{"formula": "molybdenum (Mo)", "sg": "Im3̄m, cubic", "case": "cleavage through a sheet of La on Mo sites in the (100) plane, La areal density 2.52 nm⁻², i.e. 1 per 4 in-plane primitive cells, uncharged cell, interlayer spacing 1.58 Å at the cut", "xc": "DFT-r2SCAN", "remark": "this method missed its lab check; r2SCAN probably overstates the clean faces' magnetism", "change in relaxed cleavage energy per lanthanum atom (energy of segregation from the crystal to the cleaved surface, negative means embrittlement) [eV]": -5.25, "relaxed (W_sep − W_sep,pure)/W_sep,pure [%]": -31.1}